TiTaN2 (I41/amd), Ge on N's site, an ordered alloy / DFT (r2SCAN) / Bader charge of Ge -1.31 e / magnetic moment of Ge 0 μB / relaxation volume 15.7 Å³ / shortest Ge-Ti distance 2.33 Å / shortest Ge-Ta distance 2.39 Å / shortest Ge-N distance 2.94 Å
Mo3Si (Pm-3n), vacancy-mediated migration of germanium, replacing molybdenum, with a molybdenum-site vacancy as its partner / DFT (r2SCAN) / Bader charge of Ge (at the transition state) -0.44 e / magnetic moment of Ge (at the transition state) 0 μB / relaxation volume (at the transition state) -2.6 Å³ / shortest Ge-Mo distance (at the transition state) 2.44 Å / shortest Ge-Si distance (at the transition state) 2.55 Å
monoclinic ZrO2, (Ge(Zr)–Nb(Zr)) defect complex, charge +1, atom: Ge with 6 O at 1.86 to 2.15 Å, part of the defect / DFT (r2SCAN) / Bader charge of Ge (ground state) 2.48 e